Q: What does r2SCAN with HSE06 band edges give for Fe on Zn's site in CdZn4Se5 (I-4m2) (site 4e at 0 0 0.39)?
A: The no. of unpaired electrons for defect charge +1 is 5 and the no. of unpaired electrons for defect charge 0 is 4.

Q: What does r2SCAN+U give for Fe7(PO4)6 (P-1)?
A: The distance between the nearest phosphorus and oxygen atoms is 1.50 Å and the distance between the nearest iron and oxygen atoms is 1.87 Å.

Task: estimate the HSE06 on a learned potential's paths result for Ca vacancy migration in orthorhombic Ga$_2$Ca$_2$O$_5$ (Ima2, no. 46) (ion charge: 2, path: the easiest).
Answer: diffusion barrier 1.73 eV

Q: What does r²SCAN give for the (001) surface of BaLa2In2O7 (P42/mnm) (ending in O over 2 In, from the bulk band edges)?
A: The electron affinity is 2.0 eV.

Q: What does r2SCAN with HSE06 band edges give for a N-on-Si antisite (NSi) in α-Si$_3$N$_4$ (on the 6c site with fractional coordinates (0.08, 0.51, 0)) (remark: further charges may be stable)?
A: The no. of unpaired electrons for defect charge +1 is 0.00, the no. of unpaired electrons for defect charge 0 is 1, the no. of unpaired electrons for defect charge -1 is 0.00, the no. of unpaired electrons for defect charge -2 is 1 and the no. of unpaired electrons for defect charge -3 is 0.00.

Q: What does r²SCAN give for the monoclinic Bi$_2$Ni (20$\bar{1}$) surface (C2/m, no. 12) (terminated by half a layer of Bi over Bi)?
A: The average surface stress (f$_{xx}$ + f$_{yy}$)/2 (positive in tension) is 0.3 N/m.

Task: estimate the r²SCAN result for the orthorhombic NaNH$_2$ (111) surface (terminated by H over H and N, from the bulk band edges).
Answer: electron affinity 2.0 eV

Q: What does r²SCAN give for the (110) surface of C15 YFe2 (Fd-3m) (ending in half a plane of Fe over YFe)?
A: The γ$_{surf}$ is 1.6 J/m².

Q: What does r2SCAN with HSE06 band edges give for substitutional Ge on the P site (GeP) in monoclinic LaSiP$_3$ (P2$_1$/c, no. 14) (Wyck. 4e, frac. coords [0.16, 0.06, 0.46])?
A: The emission linewidth at 300 K for electron capture by the 0 charge state is 0.25 eV.

Q: What does DD-RSH-CAM give for the Ti self-interstitial (Ti$_{\mathrm{i}}$) in cubic TiSrO$_3$ (remark: The perfect crystal gains by a distortion that a defect or a carrier set off in the larger supercell, so it is probably unstable at 0 K, and these numbers are for the undistorted form)?
A: The (4+/3+) charge transition level above the VBM is 2.83 eV and the (4+/3+) charge transition level below the CBM is 1.43 eV.

Q: What does r2SCAN+U+rVV10 give for NaMn3Br8 (C2/m)?
A: The exfoliation energy (E$_{exf}$) is 12.6 meV/Å², the energy of exfoliation is 55 meV per atom, the N(E$_F$) of the monolayer is 0.46 per eV per atom and the single-layer work function Φ is 6.88 eV.

Task: estimate the r²SCAN result for the tetragonal PdHf$_2$ (001) surface (I4/mmm, no. 139) (terminated by half a layer of Pd over Hf).
Answer: shift of the outer Pd atoms toward the vacuum, relative to the slab midplane -0.30 Å